Computed values

Formula; Space group; System; Theory; Electron work function [eV]
MnPdGe; P-62m; (30-32) surface; r2SCAN meta-GGA; 4.4
Ta2C; P6_3/mmc; (10-11) surface; r2SCAN meta-GGA; 4.6